First-principles data

[r²SCAN+U] K2CoCr4O14·2H2O in P-1: formation energy = -1.62 eV per atom
[r²SCAN] Co3Cs2S4 in P63/mmc: formation energy = -0.83 eV per atom
[r²SCAN] AuMg8Pt2 in Immm: formation energy = -0.56 eV per atom
[r²SCAN] C3Ga3Hf2Ti4 in C2/c: formation energy = -0.86 eV per atom
[r²SCAN+rVV10] C12H14N2O6S in C2/c: formation energy = -0.36 eV per atom
[r²SCAN] Ge13PSi18 in Pm: formation energy = 0.02 eV per atom
[r²SCAN+rVV10] Br6H2Se in C2/c: formation energy = -0.18 eV per atom
[r²SCAN] Pb2PtRb in Cmcm: formation energy = -0.36 eV per atom